First-principles data

Pb<sub>2</sub>Y<sub>4</sub>N<sub>3</sub> (space group R-3m, no. 166) / r2SCAN meta-GGA / density 7.72 g/cm³ / cohesive energy 5.43 eV/atom / states at Fermi level 0.377 per eV per atom
La3BeSb5 (space group P63/mcm), no spin / r2SCAN+rVV10 / density 7.00 g/cm³ / cohesive energy 4.21 eV/atom / states at Fermi level 0.57 per eV per atom
NaDyMgSe<sub>3</sub> (space group P2<sub>1</sub>/c, no. 14) / r2SCAN meta-GGA / density 5.15 g/cm³ / energy above competing phases 39 meV/atom
La<sub>2</sub>Pa (space group I4/mmm, no. 139) / r2SCAN+rVV10 / density 9.16 g/cm³ / energy above competing phases 137 meV/atom / cohesive energy 4.97 eV/atom / states at Fermi level 1.02 per eV per atom
Na<sub>7</sub>Cu<sub>2</sub>Ag<sub>2</sub>TlAs<sub>4</sub> (space group P1, no. 1) / r2SCAN+rVV10 / density 4.82 g/cm³ / energy above competing phases 25 meV/atom / cohesive energy 2.70 eV/atom
TiMoC<sub>2</sub> (space group I4<sub>1</sub>/amd, no. 141) / r2SCAN meta-GGA / density 6.86 g/cm³ / energy above competing phases 125 meV/atom / cohesive energy 6.89 eV/atom / states at Fermi level 0.46 per eV per atom
ThTe<sub>4</sub> (space group P2<sub>1</sub>/m, no. 11) / r2SCAN+rVV10 / density 6.43 g/cm³ / cohesive energy 4.13 eV/atom
inverse spinel Mg<sub>2</sub>SnO<sub>4</sub> (space group Imma, no. 74) / r2SCAN meta-GGA / density 4.76 g/cm³ / energy above competing phases 10 meV/atom / cohesive energy 5.08 eV/atom [expt.: Mg2SnO4 (Fd-3m): density = 4.74 g/cm³]